Computed values

Crystal & System & Method & Remark & Energy change on adsorption of the intact molecule (negative if bound) [eV] \\
\hline
TiN (100), bare & MoO2Cl2 adsorbed on a full inhibitor layer of trichloro(propyl)silane (bound by Si(nPr)Cl3 → SiC3H7Cl2* + Cl*; 1.7 per nm²), less one molecule per cell,, 1.78 nm² supercell & r2SCAN+rVV10 & not checked against measurements; its electronic state is in doubt & -4.31 \\
a-Si3N4 with an areal density of 4.3 per nm² for NH2 and 4.3 per nm² for NH & methoxo(methyl)bis(methylcyclopentadienyl)hafnium adsorbed, 1.16 nm² supercell & optB88-vdW//r2SCAN+rVV10 & not checked against measurements; one patch of a glass that a learned potential made; the slab has a lower form & -1.24 \\
OH-terminated amorphous HfO2 (6.7 OH nm⁻²) & isopropanol adsorbed, 1.19 nm² supercell & r2SCAN+rVV10 & not checked against measurements; one patch of a glass that a learned potential made & -1.25 \\
clean (0001) surface of ruthenium & TiCl4 adsorbed on a full inhibitor layer of bis(dimethylamino)dimethylsilane (bound by SiMe2(NMe2)2 → SiC6H17N2* + ½ H2; 1.9 per nm²), less one molecule per cell,, 1.57 nm² supercell & rev-vdW-DF2//r2SCAN+rVV10 & not checked against measurements & -2.97 \\
OH-terminated amorphous SiO2 (4.1 OH nm⁻²) & pyridine adsorbed, 1.45 nm² supercell & rev-vdW-DF2//r2SCAN+rVV10 & not checked against measurements; one patch of a glass that a learned potential made; the slab has a lower form & -1.15 \\
bare Mo(110) & butylamine adsorbed, 1.12 nm² cell & RPBE//r2SCAN+rVV10 & not checked against measurements & -0.37 \\
OH-terminated amorphous TiO2 (4.1 OH nm⁻²) & dicarbonyl(methylcyclopentadienyl)(nitrosyl)molybdenum adsorbed, 1.46 nm² supercell & optB88-vdW//r2SCAN+rVV10 & not checked against measurements; one patch of a glass that a learned potential made & -1.12 \\
OH-terminated amorphous Al2O3 (7.2 OH nm⁻²) & acetone adsorbed, 1.11 nm² supercell & HSE06-D3(BJ)//r2SCAN+rVV10 & not checked against measurements; includes a surface proton's move; one patch of a glass that a learned potential made; the slab has a lower form & -1.11 \\
bare W(110) & bis(ethylbenzene)molybdenum adsorbed on a full inhibitor layer of acetylacetone (enol) (bound by Hacac → C5H7O2* + ½ H2; 2.7 per nm²), less one molecule per cell,, 1.48 nm² cell & optB88-vdW//r2SCAN+rVV10 & not checked against measurements & -0.81 \\
clean (111) surface of copper & tricarbonyl(trimethylenemethane)ruthenium adsorbed on a full inhibitor layer of hexanethiol (bound by HexSH → C6H13S* + ½ H2; 6.1 per nm²), 1.48 nm² supercell & rev-vdW-DF2//r2SCAN+rVV10 & not checked against measurements & -0.23 \\
OH-terminated amorphous Ta2O5 (4.7 OH nm⁻²) & MoO2Cl2 adsorbed on a full inhibitor layer of butanethiol (bound by BuSH + OH* → C4H9S* + H2O; 3.1 per nm²), 1.27 nm² supercell & rev-vdW-DF2//r2SCAN+rVV10 & not checked against measurements; includes a rearrangement of the surface; one patch of a glass that a learned potential made; the slab has a lower form & -0.74 \\
amorphous MoO3, OH coverage 4.1 nm⁻² (native MoOx model) & (benzene)(1,3-cyclohexadiene)ruthenium adsorbed, 1.46 nm² supercell & rev-vdW-DF2//r2SCAN+rVV10 & not checked against measurements; one patch of a glass that a learned potential made & -1.46 \\